DFT results

crystal	space group	functional	G [GPa]	Young's modulus E [GPa]
monoclinic SbAs3O6	Pc, #7	r²SCAN	10	25
orthorhombic Ir3Si4	Pnma, #62	r²SCAN	109	281
monoclinic Ag2MgSiTe4	Pc, #7	r²SCAN	14	38
cubic ZrRuTe	F-43m, #216	r²SCAN	67	174
tetragonal HfTa6Mo5	P4/mmm, #123	PBEsol	73	197
tetragonal AgCdInSiP2S2	P-42_1m, #113	r²SCAN	24	63
pyrite-type FeF2	-	r²SCAN	43	114
trigonal CaSn5	P-3m1, #164	r²SCAN	19	50
trigonal CaZn2Al2Ge2	P-3m1, #164	r²SCAN	48	114
cubic Cd4SeS3	P-43m, #215	r2SCAN+rVV10	16	43
rhombohedral GeSiAs2	R3m, #160	r2SCAN+rVV10	26	64
ScGa3S6	P-31c	r²SCAN	12	29